With HSE06+SOC, we obtain for kesterite Cu2BeSnSe4 a undoped Seebeck coefficient with scattering by density of states (600 K) of -911 μV/K and a undoped Seebeck coefficient with scattering by density of states (900 K) of -598 μV/K. Calculations on luzonite-type In0.25Ga0.75P with r²SCAN+SOC yield a undoped Seebeck coefficient with scattering by density of states (900 K) of -790 μV/K. Calculations on Cu3TaSe2S2 (Cmm2, orthorhombic) with r²SCAN+SOC yield a undoped Seebeck coefficient with scattering by density of states (900 K) of 388 μV/K. With HSE06+SOC, we obtain for K2AgSb (Cmcm, orthorhombic) a undoped Seebeck coefficient with scattering by density of states (900 K) of -934 μV/K. Calculations on Hf2Pt2AlSb (I-42d, tetragonal) with r²SCAN+SOC (remark: The undoped crystal's own electrons and holes change the coefficient by 10 μV/K or more up to 10¹⁸ per cm³ at 900 K, and the second set's often at heavier doping and lower temperature too. Those values hang on the gap, and on giving electrons and holes the same relaxation time. HSE06 gives these bands a gap of 1.24 eV) yield a undoped Seebeck coefficient with scattering by density of states (600 K) of -470 μV/K and a undoped Seebeck coefficient with scattering by density of states (900 K) of -296 μV/K. With HSE06+SOC, we obtain for ScNbS4 (C2/m, monoclinic) a undoped Seebeck coefficient with scattering by density of states (300 K) of -436 μV/K, a undoped Seebeck coefficient with scattering by density of states (600 K) of -190 μV/K and a undoped Seebeck coefficient with scattering by density of states (900 K) of -112 μV/K. With r²SCAN+SOC, we obtain for Zn2Sn2As3P (C2, monoclinic) (remark: The undoped crystal's own electrons and holes change the coefficient by 10 μV/K or more up to 10¹⁸ per cm³ at 600 K and up to 10¹⁹ at 900 K, and the second set's often at heavier doping and lower temperature too. Those values hang on the gap, and on giving electrons and holes the same relaxation time. r2SCAN usually makes a gap too narrow. HSE06 gives these bands a gap of 0.95 eV) a undoped Seebeck coefficient with scattering by density of states (300 K) of -872 μV/K, a undoped Seebeck coefficient with scattering by density of states (600 K) of -422 μV/K and a undoped Seebeck coefficient with scattering by density of states (900 K) of -273 μV/K. Calculations on layered lithium niobite with r²SCAN+SOC yield a undoped Seebeck coefficient with scattering by density of states (900 K) of 982 μV/K. With HSE06+SOC, we obtain for Ba5BiSbO2 (P4/mmm, tetragonal) a undoped Seebeck coefficient with scattering by density of states (300 K) of 47 μV/K, a undoped Seebeck coefficient with scattering by density of states (600 K) of -67 μV/K and a undoped Seebeck coefficient with scattering by density of states (900 K) of -112 μV/K. With r²SCAN+SOC, we obtain for GeIrTe (P2_1/c, monoclinic) (remark: The undoped crystal's own electrons and holes change the coefficient by 10 μV/K or more up to 10¹⁸ per cm³ at 900 K, and the second set's often at heavier doping and lower temperature too. Those values hang on the gap, and on giving electrons and holes the same relaxation time. r2SCAN usually makes a gap too narrow. HSE06 gives these bands a gap of 1.32 eV) a undoped Seebeck coefficient with scattering by density of states (600 K) of -86 μV/K and a undoped Seebeck coefficient with scattering by density of states (900 K) of 42 μV/K. Calculations on ordered GaAs0.75P0.25 (P-43m, cubic) with HSE06+SOC yield a undoped Seebeck coefficient with scattering by density of states (900 K) of -853 μV/K. With r²SCAN+SOC, we obtain for YMgCuP2 (P3m1) (remark: The undoped crystal's own electrons and holes change the coefficient by 10 μV/K or more up to 10¹⁹ per cm³ at 600 K and up to 10¹⁹ at 900 K, and the second set's often at heavier doping and lower temperature too. Those values hang on the gap, and on giving electrons and holes the same relaxation time. r2SCAN usually makes a gap too narrow. HSE06 gives these bands a gap of 0.77 eV) a undoped Seebeck coefficient with scattering by density of states (300 K) of 428 μV/K, a undoped Seebeck coefficient with scattering by density of states (600 K) of 239 μV/K and a undoped Seebeck coefficient with scattering by density of states (900 K) of 170 μV/K. Calculations on Bi2Se3 (bismuth selenide) (P2_1/m, monoclinic) with r²SCAN+SOC (remark: The undoped crystal's own electrons and holes change the coefficient by 10 μV/K or more up to 10¹⁹ per cm³ at 600 K and up to 10²⁰ at 900 K, and the second set's often at heavier doping and lower temperature too. Those values, of which some even have their sign reversed, hang on the gap, and on giving electrons and holes the same relaxation time. r2SCAN usually makes a gap too narrow. HSE06 gives these bands a gap of 0.62 eV) yield a undoped Seebeck coefficient with scattering by density of states (300 K) of -750 μV/K, a undoped Seebeck coefficient with scattering by density of states (600 K) of -366 μV/K and a undoped Seebeck coefficient with scattering by density of states (900 K) of -244 μV/K. With r²SCAN+SOC, we obtain for LaTeCl (P4/nmm, tetragonal) (remark: The undoped crystal's own electrons and holes change the coefficient by 10 μV/K or more up to 10¹⁹ per cm³ at 900 K, and the second set's often at heavier doping and lower temperature too. Those values hang on the gap, and on giving electrons and holes the same relaxation time. r2SCAN usually makes a gap too narrow. HSE06 gives these bands a gap of 0.89 eV) a undoped Seebeck coefficient with scattering by density of states (600 K) of -461 μV/K and a undoped Seebeck coefficient with scattering by density of states (900 K) of -348 μV/K. With r²SCAN+SOC, we obtain for Ba3In2P4 (C2/c, monoclinic) a undoped Seebeck coefficient with scattering by density of states (900 K) of 595 μV/K. With HSE06+SOC, we obtain for Cu4TiTe4 (I-42m) a undoped Seebeck coefficient with scattering by density of states (900 K) of 306 μV/K. With HSE06+SOC, we obtain for MgBeSn2P4 (I-4, tetragonal) a undoped Seebeck coefficient with scattering by density of states (900 K) of -352 μV/K. With r²SCAN+SOC, we obtain for BaLaAgTeS2 (Cmcm, orthorhombic) a undoped Seebeck coefficient with scattering by density of states (900 K) of -122 μV/K. With HSE06+SOC, we obtain for ordered InAs0.75P0.25 (Pmm2, orthorhombic) a undoped Seebeck coefficient with scattering by density of states (600 K) of -470 μV/K and a undoped Seebeck coefficient with scattering by density of states (900 K) of -299 μV/K. With HSE06, we obtain for half-Heusler HoPtBi a undoped Seebeck coefficient with scattering by density of states (300 K) of -60 μV/K, a undoped Seebeck coefficient with scattering by density of states (600 K) of -40 μV/K and a undoped Seebeck coefficient with scattering by density of states (900 K) of -26 μV/K. Calculations on Cd5ZnO6 (C2/m, monoclinic) with HSE06+SOC yield a undoped Seebeck coefficient with scattering by density of states (600 K) of -789 μV/K and a undoped Seebeck coefficient with scattering by density of states (900 K) of -501 μV/K. With r²SCAN+SOC, we obtain for GeAsSe (C2/m, monoclinic) (remark: The undoped crystal's own electrons and holes change the coefficient by 10 μV/K or more up to 10¹⁸ per cm³ at 600 K and up to 10¹⁹ at 900 K, and the second set's often at heavier doping and lower temperature too. Those values, of which some even have their sign reversed, hang on the gap, and on giving electrons and holes the same relaxation time. r2SCAN usually makes a gap too narrow. HSE06 gives these bands a gap of 1.06 eV) a undoped Seebeck coefficient with scattering by density of states (600 K) of -53 μV/K and a undoped Seebeck coefficient with scattering by density of states (900 K) of -99 μV/K. With HSE06+SOC, we obtain for Rh2MoO6 (P42/mnm) a undoped Seebeck coefficient with scattering by density of states (600 K) of -524 μV/K and a undoped Seebeck coefficient with scattering by density of states (900 K) of -350 μV/K. Calculations on Sr2ZnPN (P21/m) with HSE06+SOC yield a undoped Seebeck coefficient with scattering by density of states (900 K) of 812 μV/K.